Calculated properties

| crystal | symmetry | case | theory | remark | result |
|---|---|---|---|---|---|
| ordered Cs0.2Rb0.8F | C2/m, #12 | - | PET-MAD-S 1.6 (machine-learned potential) | - | incompressibility 29 GPa |
| Al5P2AsSb2 | Imm2, #44 | As_Sb^0, 70-atom supercell, referenced to the pure elements | DFT-r2SCAN | - | defect formation enthalpy ΔHf -0.8 eV |
| SrRu2O6 | P63/mcm | - | DFT-r2SCAN | - | lowest zone-centre optic mode frequency (negative when imaginary) 56.80 cm-1 |
| Co2Pd2Ni3 | Imm2 | - | SevenNet-0 (machine-learned potential) | - | volume 12 A^3/atom |
| hexagonal delafossite YCuO2 | - | Er_Y, 1 out of 8 | DFT-HSE06 | - | calculated electronic gap between occupied and empty levels 4.074 eV; total spin magnetic moment of the cell 3 μB; largest atomic spin magnetic moment 2.952 μB |
| Cu3VSTe3 | R3m, #160 | - | DFT-HSE06 | - | volume 25 A^3/atom |
| LiAgSO4 (100) | I-4, #82 | 5.1 Å slab | DFT-r2SCAN | - | conduction band minimum below the vacuum level 3.4 eV |
| TiNb6Ga | Amm2, #38 | Al_Ga, 1 out of 4 | DFT-r2SCAN | - | substitutional energy 0.1 eV |
| PaCl4 (001) | I4_1/amd, #141 | 11.2 Å slab | DFT-r2SCAN | - | conduction band minimum below the vacuum level 4.8 eV |
| Pd2AuAgSn4 | P2/m, #10 | V_Sn^0 (next to 2 Ag, 1 Au and 3 Pd), 32-atom supercell, referenced to the pure elements | DFT-HSE06 | doubtful: it includes the strain energy of another functional's geometry | defect formation enthalpy ΔHf 1.6 eV |
| KUF6 (11-20) | R-3, #148 | 11.5 Å slab | DFT-HSE06 | - | conduction band minimum below the vacuum level 4.9 eV |
| Bi4Si3O12 | I-43d, #220 | Be_Si, 1 out of 6 | r2SCAN+rVV10 | - | substitutional energy 6.0 eV |
| B4NP2As | Cm, #8 | Si_B (next to 3 As and 1 P), 1 out of 16 | GFN1-xTB (tight binding) | - | average DOS within approximately ±0.4 eV of the Fermi level 0.116 states/eV per atom |
| Zr6N6Te2S | P-31m, #162 | - | PET-OMAD-S (machine-learned potential) | - | incompressibility 144 GPa |
| fcc Au | - | Rh_Au, 1 out of 27 | vdW-DF2 | doubtful: it includes the strain energy of another functional's geometry | substitutional energy 0.3 eV |
| SrBiAs (001) | Cmcm, #63 | 6.5 Å slab | optB88-vdW | - | E_vac − EF 3.9 eV |
| Pb4AsI5 (100) | C2/m, #12 | 9.6 Å slab | DFT (LDA) | - | conduction band minimum below the vacuum level 4.2 eV |
| KB3S5 | P1, #1 | Ga_B (site 2 of 3), 1 out of 12 | DFT-HSE06 | doubtful: it includes the strain energy of another functional's geometry | substitutional energy -0.2 eV |
| Ca4CuAg3Co2O4S4 | C222, #21 | - | DFT-PBEsol | - | average nearest-neighbor distance around Ag (CN = 8) 2.668 angstrom |
| CuAg3Sb4S8 | Pm, #6 | - | PET-MAD-S 1.6 (machine-learned potential) | - | volume 23 A^3/atom |
| V2Sn2S5Se3 | Pm, #6 | Pb_Sn (next to 3 S and 3 Se), 1 out of 4 | PBEsol+DMFT | doubtful: the cells may differ in a second way, such as a distortion that only some of them made, so their differences needn't come from the stated change | largest screened d-shell local moment in the paramagnetic phase 1.020 μB; largest instantaneous d-electron local moment 1.984 μB |
| MgZrO3 (10-11) | R-3, #148 | 8.8 Å slab | DFT-HSE06 | - | calculated Eg 5.3 eV |
| Hf2RuPdBi2 | I-42d | (010) surface, 4.5 Å film | HISS+SOC | - | calculated direct band gap 0.719 eV |
| RbIO2F2 | Pca2_1, #29 | V_F^0 (3-fold site), 24-atom supercell, referenced to the pure elements | DFT-PBEsol | - | defect formation enthalpy ΔHf 3.6 eV |
| PdNiTe (010) | Pnma, #62 | 9.4 Å slab | r2SCAN+rVV10 | - | E_vac − EF 4.8 eV |
| HfZrSn (100) | P4/nmm, #129 | 10.2 Å slab | DFT-r2SCAN | - | γ_surf 1.8 J/m^2 |
| W3Si4 | I4/mmm, #139 | Zn_Si (10-fold site), with 5% zinc | DFT-HSE06 | - | average DOS within approximately ±0.4 eV of the Fermi level 0.209 states/eV per atom |
| VFeMo6B8 | Cm, #8 | - | PET-OMat-S (machine-learned potential) | - | aggregate shear-wave velocity VS 4.317 km s⁻¹; Debye temperature (elastic) 664.5 K |
| MgRuO4 (001) | P2/c, #13 | 7.6 Å slab | AM05 | - | γ_surf 1.2 J/m^2 |
| Ca3YHf2As6 | C2/m, #12 | - | MACE-MPA-0 (machine-learned potential) | without LO-TO splitting | highest-frequency Γ mode without LO–TO splitting 218 cm-1 |
| Bi2O2Se | I4/mmm, #139 | - | WC | - | calculated width of the largest electronic gap close to EF 0.402 eV; calculated electronic gap between occupied and empty levels 0.402 eV |
| KNaNbOF5 | P4/nmm | (100) surface, 6.0 Å film | DFT-r2SCAN | - | γ_surf 0.3 J/m^2 |